We ran HISS on Cl substituting for C in YRu₂Zn₂C (P4/mmm) (1 of 4 replaced) and found that its density of states N(E) averaged over approximately EF ± 0.4 eV is 0.272 states/eV per atom.